DFT results

Formula, Space group, System, Theory, Remark, Result, experiment
Al1 Fe3 Li4 Mn8 O16, No. 115, -, r²SCAN+U, -, bulk elastic modulus 101 GPa, -
Ca3 O5 Sr2, No. 11, -, r²SCAN, -, net magnetization 0.0 Bohr magnetons per atom, -
Co1 Ru3, No. 194, -, r²SCAN, -, formation energy 0.1 eV atom⁻¹, -
niobium pentoxide, No. 55, no spin, r²SCAN, -, formation energy -2.9 eV atom⁻¹, Nb2O5 (phase not stated): formation enthalpy = -1901 kJ/mol (298 K)
Al1 Cu1 Sn2, No. 44, -, r²SCAN, -, calculated band gap Eg 0.0 eV, -
MgCr2Te4, Fd-3m, -, r²SCAN+rVV10, -, bulk elastic modulus 55 GPa, -
La1 N16 Sr7 Ti6 V2, No. 99, -, r²SCAN, -, volumetric mass density 4.96 g cm⁻³; signed distance to the hull of all other phases (positive above) 44 meV/atom; atomisation energy per atom 5.61 eV atom⁻¹; electronic DOS g(EF) 0.19 per eV per atom, -
Bi2MnSnS6, R3, -, r²SCAN+rVV10, -, maximum local magnetic moment 4.27 Bohr magnetons; μ_0M_s 0.00 T; energy of the lowest non-ferromagnetic order relative to the ferromagnetic state -14 meV per magnetic atom, -
In1 Mn1 Si1, No. 2, -, r²SCAN, the magnetic order is undecided, maximum local magnetic moment 2.79 Bohr magnetons; μ_0M_s 0.48 T; absolute DOS spin polarization at EF 21 %; energy of the lowest non-ferromagnetic order relative to the ferromagnetic state 0.0 meV per magnetic atom, -
As1 Be1 Ga1 Te1, No. 160, no spin, HSE06, -, calculated min. direct gap 1.75 eV; volumetric mass density 5.09 g cm⁻³, -
rock-salt strontium telluride, -, -, r²SCAN, -, volumetric mass density 4.74 g cm⁻³; signed distance to the hull of all other phases (positive above) -338 meV/atom; atomisation energy per atom 4.07 eV atom⁻¹, "density = 4.83 g/cm³ (rock-salt), cohesive energy = 165 kcal/mol, or 3.58 eV per atom"
Ni1 O2 Sc1, No. 12, -, r²SCAN, -, calculated band gap Eg 0.9 eV, -
Ir1 Ni1 O4, No. 65, -, r²SCAN, -, formation energy -1.0 eV atom⁻¹, -
Al2 Nb1 O5, No. 2, no spin, r²SCAN, -, formation energy -2.9 eV atom⁻¹, -
S5 Sn1 V1 Y1, No. 11, -, r²SCAN+rVV10, -, volumetric mass density 4.07 g cm⁻³; signed distance to the hull of all other phases (positive above) 37 meV/atom; atomisation energy per atom 4.82 eV atom⁻¹, -
Ac1 O3 Rh1, No. 221, -, r²SCAN, -, shear modulus of elasticity 87 GPa; Young's modulus E 228 GPa, -